- aluminum nitride (AlN), carbon–vacancy defect pair (C<sub>N</sub>–Va<sub>N</sub>), charge +1, spin 1/2, about Cs symmetry, nucleus: Al with 3 N at 1.84 to 1.90 Å, 3.42 Å from the atom with the most spin: DD-PBE0 on HSE06 geometries quadrupole coupling eQVzz/h of ²⁷Al 21.5 MHz, net spin on the atom (in its Voronoi cell) 0.142 electrons
- β-Si<sub>3</sub>N<sub>4</sub>, aluminum–carbon defect pair (Al<sub>Si</sub>–C<sub>N</sub>), charge +1, spin 1/2, on the N site with 3 Si at a mean 1.73 Å, about C1 symmetry, nucleus: Al with 3 N at 1.78 to 1.79 Å and 1 C at 2.26 Å, part of the defect, 2.26 Å from the atom with the most spin: HSE06 hybrid DFT quadrupole coupling eQVzz/h of ²⁷Al 22.3 MHz, field-gradient asymmetry η 0.19, net spin on the atom (in its Voronoi cell) 0.065 electrons, net s spin on the atom (in its PAW sphere) 0.002 electrons, net p spin on the atom (in its PAW sphere) 0.019 electrons, net d spin on the atom (in its PAW sphere) 0.014 electrons
- alpha-Al<sub>2</sub>O<sub>3</sub>, interstitial iron (Fe<sub>i</sub>), charge 0, spin 1, about S6 symmetry, nucleus: Al with 6 O at 1.85 to 1.98 Å, 2.79 Å from the atom with the most spin, mean of 6 alike: DD-PBE0 on HSE06 geometries quadrupole coupling eQVzz/h of ²⁷Al 1.86 MHz, net spin on the atom (in its Voronoi cell) -0.004 electrons
- monoclinic hafnium zirconium oxide (HfZrO<sub>4</sub>) (space group Pc, monoclinic), hafnium-site aluminum (Al<sub>Hf</sub>), polar orthorhombic phase, Hf and Zr in alternate (001) planes, charge 0, spin 1/2, about C1 symmetry, nucleus: Al with 6 O at 1.90 to 2.00 Å, part of the defect, 1.97 Å from the atom with the most spin: HSE06 hybrid DFT (remark: a lower, rearranged state exists) quadrupole coupling eQVzz/h of ²⁷Al 3.23 MHz, field-gradient asymmetry η 0.45, net spin on the atom (in its Voronoi cell) -0.009 electrons, net s spin on the atom (in its PAW sphere) -0.003 electrons, net p spin on the atom (in its PAW sphere) -0.004 electrons, net d spin on the atom (in its PAW sphere) -0.001 electrons
- α-quartz SiO<sub>2</sub>, aluminum–fluorine defect pair (Al<sub>Si</sub>–F<sub>O</sub>), charge +1, spin 1/2, about C1 symmetry, nucleus: Al with 3 O at 1.65 to 1.72 Å and 1 F at 1.81 Å, part of the defect, 1.72 Å from the atom with the most spin: DD-PBE0 on HSE06 geometries (remark: HSE06, which gave the structure, may spread the hole too far) quadrupole coupling eQVzz/h of ²⁷Al -19.6 MHz, net spin on the atom (in its Voronoi cell) -0.019 electrons
- rutile SnO2 (space group P42/mnm), Al on Sn's site, charge +1, spin 1, about C1 symmetry, nucleus: Al with 6 O at 1.84 to 2.10 Å, part of the defect, 2.09 Å from the atom with the most spin: HSE06 hybrid DFT quadrupole coupling eQVzz/h of ²⁷Al 4.06 MHz, field-gradient asymmetry η 0.82, net spin on the atom (in its Voronoi cell) -0.014 electrons, net s spin on the atom (in its PAW sphere) -0.003 electrons, net p spin on the atom (in its PAW sphere) -0.006 electrons, net d spin on the atom (in its PAW sphere) -0.003 electrons
- anatase TiO2 (space group I41/amd), Al on Ti's site, charge +1, spin 1, about Cs symmetry, nucleus: Al with 6 O at 1.87 to 2.06 Å, part of the defect, 1.98 Å from the atom with the most spin: DD-PBE0 on HSE06 geometries (remark: a lower, rearranged state exists; the sign means little, as η is near 1) quadrupole coupling eQVzz/h of ²⁷Al 4.26 MHz